Simulation summary

W2NiCu in P1 / r²SCAN / volume per atom: 13.4 Å3/atom
YHfSnN3 in Pnma / r2SCAN+rVV10 / volume per atom: 15.6 Å3/atom
SrCrSb in P4/nmm / r2SCAN+rVV10 / volume per atom: 27.2 Å3/atom
Ni2ZrS4 in P2/m / r2SCAN+rVV10 / volume per atom: 17.3 Å3/atom
Fe3ScO6 in C2/c / r2SCANh / volume per atom: 11.2 Å3/atom
Co4Pd6Pt4Be in I4/mmm / PBEsol / volume per atom: 13.2 Å3/atom
La2CuSiN4 in I-4 / r²SCAN / volume per atom: 13.5 Å3/atom
LiMn3O4 in Cmmm / r2SCAN+U / volume per atom: 10.2 Å3/atom
Tl2InTaS5 in Pnma / r²SCAN / volume per atom: 25.7 Å3/atom
MgAuScSiS4 in R-3 / r2SCAN+rVV10 / volume per atom: 19.6 Å3/atom
MnScInAlO6 in P3m1 / r²SCAN / volume per atom: 10.9 Å3/atom
YAg2ScO4 in P-3m1 / r²SCAN / volume per atom: 15.2 Å3/atom